DFT results

| Crystal | Space group | Case | Functional | Remark | Relative energy E_rel (reference: I4mm ordering) [meV atom⁻¹] |
|---|---|---|---|---|---|
| K4Ca4AsP3 | Amm2 | - | DFT-r2SCAN | - | 0.002 |
| Sc4In3N7 | I4/mmm | I4/mmm order with 38% unlike pairs | TPSS | doubtful: it includes the strain energy of another functional's geometry | -2.570 |
| Ti4NbW3Cu4 | Amm2 | - | DFT-HSE06 | doubtful: it includes the strain energy of another functional's geometry | 2.430 |
| Pt2Ni2AgRu3 | Amm2 | - | DFT-HSE06 | doubtful: it includes the strain energy of another functional's geometry | -78.69 |